We ran PBEsol+DMFT on cubic Mn₃ZnC [#221] ((110)-plane biaxial strain: +2.4%) and found that its largest paramagnetic-state d-shell local moment at long times is 2.992 μB and its max. d-shell μ_inst is 3.281 μB.
When cubic LaNi₂ [#227] (constrained to the LaRh₂ lattice) is calculated with PBEsol+DMFT, the largest paramagnetic-state d-shell local moment at long times is 0.084 μB, the max. d-shell μ_inst is 1.033 μB and the m*/m_band is 1.412.
We ran PBEsol+DMFT on RuGe2 [Pnnm] and found that its largest paramagnetic-state d-shell local moment at long times is 0.060 μB, its max. d-shell μ_inst is 1.440 μB and its m*/m_band is 1.145.
When hexagonal VFeSb [#194] (+1.5% [1-100] uniaxial strain) is calculated with PBEsol+DMFT, the largest paramagnetic-state d-shell local moment at long times is 0.672 μB, the max. d-shell μ_inst is 2.023 μB and the m*/m_band is 1.700.
We ran PBEsol+DMFT on orthorhombic Co₂RuSi₂ [#69] and found that its largest paramagnetic-state d-shell local moment at long times is 0.355 μB, its max. d-shell μ_inst is 1.528 μB and its m*/m_band is 1.434.
When tetragonal FeAu [#129] is calculated with PBEsol+DMFT, the largest paramagnetic-state d-shell local moment at long times is 2.325 μB and the max. d-shell μ_inst is 2.626 μB.
We ran PBEsol+DMFT on MnPtNi2 [C2/m] and found that its largest paramagnetic-state d-shell local moment at long times is 3.679 μB and its max. d-shell μ_inst is 3.820 μB.
We ran PBEsol+DMFT on tetragonal NbCu [#123] and found that its largest paramagnetic-state d-shell local moment at long times is 0.138 μB, its max. d-shell μ_inst is 1.760 μB and its m*/m_band is 1.107.
When orthorhombic Y₂MnCo₂ [#71] is calculated with PBEsol+DMFT, the largest paramagnetic-state d-shell local moment at long times is 2.744 μB and the max. d-shell μ_inst is 3.123 μB.
When cubic ScNbW₄ [#216] (constrained to the ScZrW₄ lattice) is calculated with PBEsol+DMFT, the largest paramagnetic-state d-shell local moment at long times is 0.044 μB, the max. d-shell μ_inst is 1.753 μB and the m*/m_band is 1.014.
We ran PBEsol+DMFT on trigonal Rh₃PtGa₂ [#164] (constrained to the Rh₃NiGa₂ lattice) and found that its largest paramagnetic-state d-shell local moment at long times is 0.077 μB, its max. d-shell μ_inst is 1.216 μB and its m*/m_band is 1.119.
When orthorhombic CsTlInNbTe₄ [#23] is calculated with PBEsol+DMFT, the largest paramagnetic-state d-shell local moment at long times is 0.047 μB and the max. d-shell μ_inst is 1.732 μB.
When inverse perovskite Ti₃InN is calculated with PBEsol+DMFT, the largest paramagnetic-state d-shell local moment at long times is 0.248 μB, the max. d-shell μ_inst is 1.619 μB and the m*/m_band is 1.321.
When tetragonal palladium monoselenide (PdSe) [#131] (P = 6 GPa) is calculated with PBEsol+DMFT, the largest paramagnetic-state d-shell local moment at long times is 0.004 μB, the max. d-shell μ_inst is 0.818 μB and the m*/m_band is 1.041.
When hexagonal iron monoboride (FeB) [#187] is calculated with PBEsol+DMFT, the largest paramagnetic-state d-shell local moment at long times is 0.165 μB, the max. d-shell μ_inst is 1.639 μB and the m*/m_band is 1.380.
We ran PBEsol+DMFT on VW [Fd-3m] (on the lattice of TaW) and found that its largest paramagnetic-state d-shell local moment at long times is 0.385 μB, its max. d-shell μ_inst is 1.935 μB and its m*/m_band is 1.322.
When tetragonal ZnMnSn [#129] (constrained to the MgMnSn lattice) is calculated with PBEsol+DMFT, the largest paramagnetic-state d-shell local moment at long times is 3.550 μB and the max. d-shell μ_inst is 3.682 μB.
We ran PBEsol+DMFT on Ti4SnGeAs2Te4 [I-42m] and found that its largest paramagnetic-state d-shell local moment at long times is 0.172 μB, its max. d-shell μ_inst is 1.628 μB and its m*/m_band is 1.181.
When tetragonal YNiHgSn₂ [#119] is calculated with PBEsol+DMFT, the largest paramagnetic-state d-shell local moment at long times is 0.049 μB, the max. d-shell μ_inst is 0.928 μB and the m*/m_band is 1.162.
We ran PBEsol+DMFT on trigonal RhPCl₂ [#156] and found that its largest paramagnetic-state d-shell local moment at long times is 0.025 μB and its max. d-shell μ_inst is 1.163 μB.
When trigonal K₂BaMnBr₆ [#164] is calculated with PBEsol+DMFT, the largest paramagnetic-state d-shell local moment at long times is 4.874 μB and the max. d-shell μ_inst is 4.886 μB.
When stannite-type copper manganese tin selenide ((001)-plane biaxial strain: -1%) is calculated with PBEsol+DMFT, the largest paramagnetic-state d-shell local moment at long times is 4.466 μB and the max. d-shell μ_inst is 4.513 μB.
When ScMnCo4 [F-43m] is calculated with PBEsol+DMFT, the largest paramagnetic-state d-shell local moment at long times is 3.753 μB and the max. d-shell μ_inst is 3.869 μB.
We ran PBEsol+DMFT on tetragonal SrMnCoP₂ [#119] and found that its largest paramagnetic-state d-shell local moment at long times is 0.371 μB, its max. d-shell μ_inst is 1.956 μB and its m*/m_band is 1.355.
We ran PBEsol+DMFT on orthorhombic CuAsS [#31] and found that its largest paramagnetic-state d-shell local moment at long times is 0.006 μB, its max. d-shell μ_inst is 0.468 μB and its m*/m_band is 1.006.
We ran PBEsol+DMFT on tetragonal AlVGe [#129] and found that its largest paramagnetic-state d-shell local moment at long times is 0.276 μB, its max. d-shell μ_inst is 1.822 μB and its m*/m_band is 1.278.
We ran PBEsol+DMFT on hexagonal ZrVAs₂ [#186] (remark: not the ground state) and found that its largest paramagnetic-state d-shell local moment at long times is 2.122 μB and its max. d-shell μ_inst is 2.628 μB.
We ran PBEsol+DMFT on Sc2TiPtN [P4/mmm] and found that its largest paramagnetic-state d-shell local moment at long times is 0.261 μB, its max. d-shell μ_inst is 1.546 μB and its m*/m_band is 1.151.
When tetragonal Ca₂RuRhGe₂ [#115] is calculated with PBEsol+DMFT, the largest paramagnetic-state d-shell local moment at long times is 0.073 μB, the max. d-shell μ_inst is 1.424 μB and the m*/m_band is 1.050.
When tetragonal Ti₃Mn₂Fe [#123] ((001)-plane biaxial strain: +3%) is calculated with PBEsol+DMFT, the largest paramagnetic-state d-shell local moment at long times is 0.526 μB, the max. d-shell μ_inst is 1.990 μB and the m*/m_band is 1.473.
When rhombohedral LaCuO₃ [#167] ((10-10)-plane biaxial strain: -0.5%) is calculated with PBEsol+DMFT, the largest paramagnetic-state d-shell local moment at long times is 0.106 μB, the max. d-shell μ_inst is 0.941 μB and the m*/m_band is 1.316.
When orthorhombic Nb₃Ru₆MnFe₂ [#71] is calculated with PBEsol+DMFT, the largest paramagnetic-state d-shell local moment at long times is 3.795 μB and the max. d-shell μ_inst is 3.926 μB.